First-principles data

| Crystal | Space group | System | Method | Remark | Result |
|---|---|---|---|---|---|
| rhombohedral cadmium(II) selenide | R3m, #160 | -3% strain along [1-100], no Poisson relaxation | PBEsol | - | softest optical mode frequency at q = 0 (negative if unstable) 22.00 cm-1 |
| cubic Sr6SnO8 | Fm-3m, #225 | - | PBEsol | - | softest optical mode frequency at q = 0 (negative if unstable) 71.43 cm-1; average ε∞ 3.647; long-wavelength refractive index n∞ averaged over polarisation directions 1.910; double refraction (ne − no) 0.000 |
| tetragonal TiPd2 | I4/mmm, #139 | +3% strain along [100], no Poisson relaxation | r²SCAN | - | softest optical mode frequency at q = 0 (negative if unstable) 124.9 cm-1 |
| rhombohedral LiIrS2 | R-3m, #166 | - | BEEF-vdW | doubtful: the result may have an error that comes from the set-up or the analysis | softest optical mode frequency at q = 0 (negative if unstable) 219.1 cm-1 |
| tetragonal AuIn | I41/amd, #141 | - | HSE06 | - | softest optical mode frequency at q = 0 (negative if unstable) 35.54 cm-1 |
| rhombohedral Al7PAs4Sb2 | R3m, #160 | - | PET-MAD-S 1.6 (machine-learned potential) | - | softest optical mode frequency at q = 0 (negative if unstable) 35.43 cm-1; lattice thermal conductivity at 300 K, averaged over x, y and z 30.07 W/mK; κ_lat ⊥ c at 300 K 36.20 W/mK; phonon thermal conductivity along the c-axis at 300 K 17.83 W/mK; mean phonon thermal conductivity κph at 300 K, excluding phonon-isotope scattering 30.34 W/mK |
| γ-gallium monoselenide | R3m, #160 | - | BEEF-vdW | doubtful: the differences between the cells may be largely numerical noise or rounding | softest optical mode frequency at q = 0 (negative if unstable) 38.26 cm-1 |
| La2AuAg3 | Pmm2 | at 2 GPa | PBEsol | - | softest optical mode frequency at q = 0 (negative if unstable) 56.03 cm-1 |
| cubic ScZrRhCu | F-43m, #216 | under biaxial strain of +0.75% in the (001) plane | PET-OMAD-S (machine-learned potential) | - | softest optical mode frequency at q = 0 (negative if unstable) 71.23 cm-1 |
| tetragonal NaLiGa2Te4 | I-4, #82 | - | r2SCAN+D3(BJ) | - | softest optical mode frequency at q = 0 (negative if unstable) 40.03 cm-1; average ε∞ 6.285; long-wavelength refractive index n∞ averaged over polarisation directions 2.507 |
| monoclinic Be3ZnSeTe3 | Pm, #6 | under biaxial strain of +2% in the (100) plane | r²SCAN | - | softest optical mode frequency at q = 0 (negative if unstable) 58.81 cm-1 |
| cubic cadmium monoxide | Fm-3m, #225 | -0.8% uniaxial deformation along [001] | LDA | - | softest optical mode frequency at q = 0 (negative if unstable) 281.1 cm-1 |
| tetragonal MgZnS2 | I-42d, #122 | at a pressure of 4 GPa | PBEsol | - | softest optical mode frequency at q = 0 (negative if unstable) 89.07 cm-1; average ε∞ 5.024; long-wavelength refractive index n∞ averaged over polarisation directions 2.241; double refraction (ne − no) 0.017 |
| tetragonal Cu2ScGaS4 | I-4, #82 | - | MACE-MPA-0 (machine-learned potential) | - | softest optical mode frequency at q = 0 (negative if unstable) 70.65 cm-1 |
| L21 MnRh2Al | - | - | optB88-vdW | - | softest optical mode frequency at q = 0 (negative if unstable) 188.8 cm-1 |
| trigonal RaPbSeO6 | P312, #149 | - | r²SCAN | - | softest optical mode frequency at q = 0 (negative if unstable) 76.22 cm-1; average ε∞ 3.816; long-wavelength refractive index n∞ averaged over polarisation directions 1.954 |
| orthorhombic BaGa2Te4 | Cccm, #66 | in the unit cell of SrGa2Te4 | r²SCAN | - | softest optical mode frequency at q = 0 (negative if unstable) 27.77 cm-1 |
| trigonal Cr2WRh9 | P-3m1, #164 | - | PET-OMat-S (machine-learned potential) | - | softest optical mode frequency at q = 0 (negative if unstable) 102.9 cm-1 |
| LiTlCl2 | Cmcm | - | PBEsol | - | softest optical mode frequency at q = 0 (negative if unstable) -31.01 cm-1; average ε∞ 3.793; long-wavelength refractive index n∞ averaged over polarisation directions 1.948 |
| tetragonal MoRuAl | I4mm, #107 | - | PBEsol | - | softest optical mode frequency at q = 0 (negative if unstable) 241.3 cm-1; 300 K lattice-scattering resistivity in the basal plane 12.98 μΩ-cm; phonon-induced electrical resistivity in the c direction at 300 K 21.06 μΩ-cm; electron-phonon coupling strength λ 0.336; electronic mean free path ℓ at 300 K 9.737 nm |
| CsVTe3 | C2221 | - | PET-OMat-S (machine-learned potential) | - | softest optical mode frequency at q = 0 (negative if unstable) 12.76 cm-1 |
| RhSn2 | Fm-3m | - | HISS | - | softest optical mode frequency at q = 0 (negative if unstable) 145.1 cm-1 |
| OsAu5 | Cmmm | - | MACE-MPA-0 (machine-learned potential) | - | softest optical mode frequency at q = 0 (negative if unstable) 68.19 cm-1 |
| tetragonal Pt6InSi | P4/mmm, #123 | - | PBEsol | - | softest optical mode frequency at q = 0 (negative if unstable) -29.17 cm-1 |